First-principles data

DFT-r2SCAN run on SrRh2SiGe (space group I4mm, #107) finished: energy of formation = -0.9 eV/atom
DFT-PBE run on Rb5FeP2 (space group P63/mmc) finished: energy of formation = -0.1 eV/atom